PBEsol run on hexagonal Ge1 Mn1 (space group P6/mmm), ferromagnetic finished: formation energy = -0.17 eV atom⁻¹
r2SCAN run on orthorhombic Cr1 Sn2 (space group Fddd) finished: formation energy = 0.31 eV atom⁻¹
r2SCAN run on trigonal F6 Mo1 Pb1 (space group P312) finished: formation energy = -2.65 eV atom⁻¹
HSE06 run on Sc5Co4Sb (space group P4/mmm), spins ferromagnetic (remark: doubtful: it includes the strain energy of another functional's geometry) finished: formation energy = -0.44 eV atom⁻¹
PBEsol run on CrNi5Cu2 (space group I4/mmm) finished: formation energy = 0.00 eV atom⁻¹
PET-OMAD-S (machine-learned potential) run on PbHgSnS3 (space group P3m1) finished: formation energy = -0.37 eV atom⁻¹
PBEsol run on orthorhombic Ag2 Cd1 S1 Se3 Sn1 (space group Aem2) finished: formation energy = -0.27 eV atom⁻¹
SOGGA run on rhombohedral O6 Si2 Sr1 Zn1 (space group R3̄) finished: formation energy = -2.56 eV atom⁻¹
r2SCAN run on KMoBr6 (space group R-3m) finished: formation energy = -1.07 eV atom⁻¹
RPA@PBEsol run on Pd2CoSn (space group F-43m) (remark: doubtful: it includes the strain energy of another functional's geometry) finished: formation energy = -0.25 eV atom⁻¹
HSE06 run on hexagonal In2 Rb1 Se4 Tl1 (space group P6̄m2) finished: formation energy = -0.77 eV atom⁻¹
r2SCAN run on trigonal Cr1 Mo2 N4 Ta1 (space group P3̄m1) finished: formation energy = -0.63 eV atom⁻¹
PBEsol run on hexagonal Ba1 K1 Mo6 Te6 (space group P6̄) finished: formation energy = -0.56 eV atom⁻¹
TM run on tetragonal Al2 Co1 Fe1 Mn2 Rh2 (space group P4̄m2) (remark: doubtful: it includes the strain energy of another functional's geometry) finished: formation energy = -0.45 eV atom⁻¹
PBEsol run on cubic P2 Sc1 Zr1 (space group Fd3̄m) finished: formation energy = -1.54 eV atom⁻¹
BEEF-vdW run on triclinic As6 Hg4 N1 P1 Sn4 (space group P1) (remark: doubtful: it includes the strain energy of another functional's geometry) finished: formation energy = 0.20 eV atom⁻¹
r2SCAN run on monoclinic Br3 Cl2 Cs2 Ge1 I1 (space group Cm) (remark: doubtful: it includes the strain energy of another functional's geometry) finished: formation energy = -1.44 eV atom⁻¹
MACE-MPA-0 (machine-learned potential) run on monoclinic S1 Sc4 Te5 (space group C2/m) finished: formation energy = -1.28 eV atom⁻¹
HSE06 run on trigonal Re1 S2 Se6 Sn3 (space group P3m1) (remark: doubtful: it includes the strain energy of another functional's geometry) finished: formation energy = -0.24 eV atom⁻¹
rev-vdW-DF2 run on trigonal C3 Ge2 Si5 (space group P3m1) finished: formation energy = 0.30 eV atom⁻¹
PBEsol run on monoclinic Cr1 Fe2 Te4 (space group C2/m) finished: formation energy = -0.11 eV atom⁻¹
PET-MAD-S 1.6 (machine-learned potential) run on trigonal Al2 N2 Nb1 V3 (space group P3m1) finished: formation energy = -0.83 eV atom⁻¹
HSE06 run on cubic Pb4 Se1 Te3 (space group Pm3̄m) finished: formation energy = -0.48 eV atom⁻¹
PET-MAD-S 1.6 (machine-learned potential) run on CdZn2HgSe4 (space group I-4) finished: formation energy = -0.69 eV atom⁻¹
MACE-MPA-0 (machine-learned potential) run on BaLuCuS3 (space group Cmcm) finished: formation energy = -1.70 eV atom⁻¹
OFR2 run on orthorhombic Co1 Sc2 Ta1 (space group Imm2) finished: formation energy = -0.04 eV atom⁻¹
r2SCAN+D3(BJ)-ATM run on Mg3N2 (space group P-3m1) finished: formation energy = -0.84 eV atom⁻¹ [experimental value: Mg3N2 (Ia-3): formation enthalpy = -115.2 kcal/mol (298 K)]
r2SCAN run on cubic Co12 W1 (space group Im3̄) finished: formation energy = 0.27 eV atom⁻¹
r2SCAN+SOC run on orthorhombic C2 Hf2 N1 W1 (space group Imm2) finished: formation energy = -0.94 eV atom⁻¹
rev-vdW-DF2 run on Hf2Te3OCl4 (space group Cm) finished: formation energy = -1.55 eV atom⁻¹
r2SCAN run on tetragonal Al2 Cu2 Hf2 Ir1 Pt1 (space group P4̄m2) finished: formation energy = -0.78 eV atom⁻¹
LDA run on tetragonal Au2 Pt1 Sc3 (space group P4/mmm) finished: formation energy = -0.97 eV atom⁻¹